The (100) surface plane of Fe3Pt2Ni (C2/m) (19.2 Å film) was studied in PBEsol, where its D(E) averaged from about 0.2 eV below to about 0.2 eV above EF equals 0.764 states/eV per atom, its degree of spin polarisation around EF equals -52.37 % and its maximum local spin moment equals 2.889 μ_B.

The (110) surface of Y2PdGa (P4/mmm) (4.9 Å film) was studied in PBEsol (remark: doubtful), where its D(E) averaged from about 0.2 eV below to about 0.2 eV above EF equals 1.369 states/eV per atom.

Within r2SCAN, a (001) film of Au6Cu5In (about 13 Å thick ({110} on the underlying cubic axes)) is found to have a D(E) averaged from about 0.2 eV below to about 0.2 eV above EF of 0.267 states/eV per atom.

Within r2SCAN, the (110) surface of MoPt8 (I4/mmm) (11.8 Å film) is found to have a D(E) averaged from about 0.2 eV below to about 0.2 eV above EF of 0.993 states/eV per atom.

The (001) surface plane of δ-chromium (8.4 Å film) was studied in LDA, where its D(E) averaged from about 0.2 eV below to about 0.2 eV above EF equals 1.373 states/eV per atom.

Within HSE06, Fe3Co2Ni (P3m1) (remark: not the ground state; doubtful: the cells may be in different spin or electronic states, so their differences needn't come from the stated change) is found to have a D(E) averaged from about 0.2 eV below to about 0.2 eV above EF of 0.530 states/eV per atom and a degree of spin polarisation around EF of -63.94 %.

A (010)-oriented slab of ordered InP0.4Sb0.6 (about 9 Å thick (on the ordered crystal's own axes), with Ga for the outermost In) was studied in r2SCAN (remark: doubtful), where its D(E) averaged from about 0.2 eV below to about 0.2 eV above EF equals 0.485 states/eV per atom.

Within r2SCAN, the (110) surface plane of Ta8Cr (I4/mmm) (20.6 Å film) is found to have a D(E) averaged from about 0.2 eV below to about 0.2 eV above EF of 1.220 states/eV per atom.

Within HSE06, a (100) film of Ba3Sr2Pt (about 9 Å thick (on the ordered crystal's own axes), with Ca for the outermost Ba) is found to have a D(E) averaged from about 0.2 eV below to about 0.2 eV above EF of 0.724 states/eV per atom.

The (100) surface plane of RbCuFCl2 (I4/mcm) (7.3 Å film) was studied in r2SCAN (remark: doubtful: the k-mesh, or the interpolation on it, may be too coarse), where its D(E) averaged from about 0.2 eV below to about 0.2 eV above EF equals 0.215 states/eV per atom.

The (100) surface plane of HfGeS (P4/nmm) (9.0 Å film) was studied in PBEsol, where its D(E) averaged from about 0.2 eV below to about 0.2 eV above EF equals 0.324 states/eV per atom.

Within LDA, a (001)-oriented slab of RuNiSi (about 10 Å thick (on the ordered crystal's own axes), with Ir for the outermost Ni) is found to have a D(E) averaged from about 0.2 eV below to about 0.2 eV above EF of 0.918 states/eV per atom.

Within HSE06+D3(BJ), a two-dimensional structure of TaW2SnS8 (Cm) (1 layer) is found to have a D(E) averaged from about 0.2 eV below to about 0.2 eV above EF of 0.263 states/eV per atom.

The (110) surface plane of Ta4WRu (P4/mmm) (9.0 Å film) was studied in MS-B86bl, where its D(E) averaged from about 0.2 eV below to about 0.2 eV above EF equals 0.797 states/eV per atom.

The (100) surface plane of La2NiGaSi2 (Imm2) (8.3 Å film) was studied in HSE03, where its D(E) averaged from about 0.2 eV below to about 0.2 eV above EF equals 0.471 states/eV per atom.

Within HSEsol, the (100) surface plane of Mg5Zn4 (I4/mmm) (17.5 Å film) is found to have a D(E) averaged from about 0.2 eV below to about 0.2 eV above EF of 0.343 states/eV per atom.

The (001) surface plane of TaRh2 (Pnma) (16.5 Å film) was studied in r²SCAN+SOC, where its D(E) averaged from about 0.2 eV below to about 0.2 eV above EF equals 0.495 states/eV per atom.

Within PBEsol, a (100)-oriented slab of SrMg2Ag4 (about 11 Å thick (on the ordered crystal's own axes), with Zn for the outermost Ag) is found to have a D(E) averaged from about 0.2 eV below to about 0.2 eV above EF of 0.381 states/eV per atom.

Within r2SCAN, the (001) surface plane of CoCu2Al4 (C2/m) (8.0 Å film) is found to have a D(E) averaged from about 0.2 eV below to about 0.2 eV above EF of 0.457 states/eV per atom.

The (010) surface plane of Ru5Rh (Cm) (5.4 Å film) was studied in HSE06, where its D(E) averaged from about 0.2 eV below to about 0.2 eV above EF equals 0.983 states/eV per atom.

The (101) surface plane of NiAuIn4 (P4/mmm) (11.0 Å film) was studied in r2SCAN, where its D(E) averaged from about 0.2 eV below to about 0.2 eV above EF equals 0.541 states/eV per atom.

LaRhAsF (P4/nmm) was studied in HSE06, where its D(E) averaged from about 0.2 eV below to about 0.2 eV above EF equals 0.199 states/eV per atom.

Within PBEsol, the (100) surface plane of MgAg2Cu (I4/mmm) (6.0 Å film) is found to have a D(E) averaged from about 0.2 eV below to about 0.2 eV above EF of 0.336 states/eV per atom.

The (100) surface plane of Ti2NiP (P21/m) (9.1 Å film) was studied in N12, where its D(E) averaged from about 0.2 eV below to about 0.2 eV above EF equals 1.188 states/eV per atom.